Q: What does HSE06 give for the (100) face of LaSrSi4 [I-4m2, no. 119] (6.6 Å film)?
A: The density of states within about 0.2 eV of the Fermi level is 0.322 states/eV per atom.

Q: What does MACE-MPA-0 (machine-learned potential) give for the (111) face of Co8N [Fm-3m, no. 225] (8.2 Å film)?
A: The surface energy is 2.38 J/m2.

Task: estimate the HSE06 result for the (100) face of VFr2OF5 [I4mm, no. 107] (6.3 Å film).
Answer: electron affinity 3.63 eV

Q: What does HSE06 give for the (11-20) face of Sr2AsI [R-3m, no. 166] (18.2 Å film)?
A: The mean distance to the nearest neighbour is 3.141 Å, the distance between the film's outermost nuclei is 16.11 Å and the shortest distance between two atoms is 2.952 Å.

Q: What does HSE06 give for Ga8Ir4FeMn [C2/m, no. 12]?
A: The volume is 15.2 Å³/atom.

Task: estimate the PBEsol result for the (110) face of ZnCd2SSe2 [Cmc21, no. 36] (12.4 Å film).
Answer: surface energy 0.75 J/m2

Q: What does r2SCAN give for the (11-20) face of Cu2RhBa [R3m, no. 160] (6.4 Å film)?
A: The density of states within about 0.2 eV of the Fermi level is 0.541 states/eV per atom.

Q: What does r2SCAN give for the (111) face of In2Y6C [Fm-3m, no. 225] (5.6 Å film)?
A: The surface energy is 1.06 J/m2.